Simulation summary

formula; system; method; remark; net GPC (Mo, 100 °C) [atoms/nm²]
thermal ALD of Mo on Mo(110) using Mo(CH2CHCHCH2)3 and NH3; doses: 10 Pa for 2 s then 100 Pa for 10 s, with 5 s purges; a mean-field microkinetic model on optB88-vdW//rev-vdW-DF2 (worse than guessing on published processes); "this model missed its lab check; the precursor already loosens a ligand as it lands; the model has no sink for the precursor's carbon, so any that stays limits growth; no growth of Mo, with solid MoN favoured; that may be false, as this functional puts deposition too far uphill; not yet steady"; 0.00